Calculated properties

1. HfZrTi2S8 in P1: PET-MAD-S 1.6 (machine-learned potential) shear modulus (Hill average) 43.25 GPa, Young's modulus (Hill average) 112.9 GPa, highest zone-centre vibration of the computed cell 384.2 cm⁻¹, energy of mixing from HfTiS4 and ZrTiS4 in the Pc structure -0.260 meV/atom
2. InGa3Al2P2As4 in Pm: GFN1-xTB (tight binding) shear modulus (Hill average) 28.99 GPa, Young's modulus (Hill average) 75.51 GPa, highest zone-centre vibration of the computed cell 382.5 cm⁻¹
3. rhombohedral Bi2Se3 in R-3m: GFN1-xTB (tight binding) shear modulus (Hill average) 17.65 GPa, Young's modulus (Hill average) 47.38 GPa, elastic constant C11 87.05 GPa, elastic constant C12 37.89 GPa, elastic constant C13 38.13 GPa, elastic constant C33 57.68 GPa; vs experiment: Bi2Se3 (rhombohedral, R-3m): Young's modulus 58.6 GPa (298 K, 360 nm polycrystalline (001)-oriented film on sapphire, nanoindentation)
4. AgCuAl in Imm2: MACE-MPA-0 (machine-learned potential) shear modulus (Hill average) 22.52 GPa, Young's modulus (Hill average) 62.78 GPa, elastic constant C11 99.10 GPa, elastic constant C12 96.21 GPa, elastic constant C13 94.18 GPa, elastic constant C33 128.7 GPa
5. IrCoGeSi in P21: MACE-MPA-0 (machine-learned potential) shear modulus (Hill average) 78.67 GPa, Young's modulus (Hill average) 210.5 GPa, Poisson's ratio (Hill average) 0.338, longitudinal speed of sound in a polycrystal 5.320 km/s, transverse speed of sound in a polycrystal 2.632 km/s, elastic Debye temperature 375.4 K
6. CuZnSSe in P3m1: PET-OMat-S (machine-learned potential) shear modulus (Hill average) 21.54 GPa, Young's modulus (Hill average) 58.35 GPa, elastic constant C11 92.20 GPa, elastic constant C12 56.19 GPa, elastic constant C13 45.47 GPa, elastic constant C33 126.2 GPa
7. CuAu-ordered AlGaN2: revPBE shear modulus (Hill average) 105.0 GPa, Young's modulus (Hill average) 264.2 GPa, energy of mixing from GaN and AlN in the F-43m structure 3.110 meV/atom, Poisson's ratio (Hill average) 0.258, longitudinal speed of sound in a polycrystal 8.489 km/s, transverse speed of sound in a polycrystal 4.849 km/s
8. GaAs: DFT (PBEsol) shear modulus (Hill average) 43.21 GPa, Young's modulus (Hill average) 107.3 GPa, elastic constant C11 109.4 GPa, elastic constant C12 49.16 GPa, elastic constant C44 55.00 GPa, Poisson's ratio (Hill average) 0.242; vs experiment: shear modulus 46.6 GPa, Young's modulus 119 GPa (single crystal), C11 117.6 GPa (single crystal), C12 53.4 GPa (zincblende), C44 59.2 GPa (cubic, single crystal), Poisson's ratio 0.24